{"compound": "dicobalt hexacarbonyl tert-butylacetylene adsorbed on bare TiN(111), ending in Ti", "system": "undissociated, 0.68 molecules/nm²", "method": "r2SCAN+rVV10", "remark": "partly dissociated, with a bond stretched by over 18%; may include a change of the slab's magnetic state; the slab's magnetism is unchecked; the slab's magnetism is probably much exaggerated; at best metastable, as a reacted form is lower in r2SCAN+rVV10", "largest Co-Co bond length change, adsorbed minus free molecule [Å]": 0.192}